Simulation summary

With hybrid DFT (HSE06), we obtain for CaLaIrCu (P3m1) a formation energy per atom of -0.40 eV per atom.
With optPBE-vdW, we obtain for TiMnAu$_{4}$ (C2/m) a formation energy per atom of -0.26 eV per atom.
With hybrid DFT (HSE06), we obtain for BeZnTe$_{2}$ (I-42d) a formation energy per atom of -0.54 eV per atom.
With MACE-MPA-0 (machine-learned potential), we obtain for Y$_{4}$AgGa (P4/mmm) a formation energy per atom of -0.30 eV per atom.